First-principles data

crystal  symmetry  system  method  mean lattice thermal conductivity at 300 K by the Boltzmann equation in a learned potential [W/(m K)]  lattice thermal conductivity in its best direction at 300 K by the Boltzmann equation in a learned potential [W/(m K)]  lattice thermal conductivity in its worst direction at 300 K by the Boltzmann equation in a learned potential [W/(m K)]  ratio of the best direction's lattice thermal conductivity to the worst's at 300 K by the Boltzmann equation in a learned potential  mean lattice thermal conductivity with one isotope of each element at 300 K by the Boltzmann equation in a learned potential [W/(m K)]  mean width of the phonons, as a share of their frequency, at 300 K by the Boltzmann equation in a learned potential [%]
Na2CoRhO4  R-3m  temperature: 300, grain: 20  Boltzmann equation in PET-MAD, on a structure that the potential relaxed and DFT didn't  28.11  38.94  6.44  6.05  28.12  1.0
SrCo2PtO6  C2/m  temperature: 300  Boltzmann equation in PET-OMat, on a structure that the potential relaxed and DFT didn't  13.42  20.07  3.82  5.26  13.49  0.8
Ca2YbI6  P-31m  temperature: 300  Boltzmann equation in PET-OMat, on a structure that the potential relaxed and DFT didn't  0.86  0.87  0.85  1.03  0.86  2.9
RhSbTe  P213  temperature: 300, grain: 50  Boltzmann equation in PET-MAD (on a structure that the potential relaxed and DFT didn't)  17.60  17.60  17.6  1.00  18.50  0.2
Fr3CuSi4  Pmmn  temperature: 300  Boltzmann equation in PET-MAD, on a structure that the potential relaxed and DFT didn't  0.54  1.17  0.21  5.58  0.55  5.0
KCaBi  P4/nmm  temperature: 300  Boltzmann equation in PET-MAD, on a structure that the potential relaxed and DFT didn't  1.47  1.78  0.86  2.07  1.49  3.0
ordered NaTa0.5Nb0.5S2  P-6m2  temperature: 300  Boltzmann equation in PET-MAD, on a structure that the potential relaxed and DFT didn't  10.88  15.12  2.39  6.33  10.92  1.1
Li2Th3Sb2O4  I4/mmm  temperature: 300  Boltzmann equation in PET-MAD, on a structure that the potential relaxed and DFT didn't  6.72  8.26  3.64  2.27  6.90  1.6
Be2PdS3  P-4m2  temperature: 300  Boltzmann equation in PET-MAD, on a structure that the potential relaxed and DFT didn't  37.93  51.32  11.13  4.61  41.35  0.3
RbInC2O6  R-3  temperature: 300  Boltzmann equation in PET-MAD, on a structure that the potential relaxed and DFT didn't  1.75  2.10  1.04  2.01  1.77  4.6
calcium uranate (CaUO4)  R-3m  temperature: 300  Boltzmann equation in PET-OMat, on a structure that the potential relaxed and DFT didn't  7.27  8.19  5.42  1.51  7.29  2.4
NaMgSbO4  Imma  temperature: 300  Boltzmann equation in PET-MAD, on a structure that the potential relaxed and DFT didn't  10.01  16.24  6.56  2.48  10.08  1.6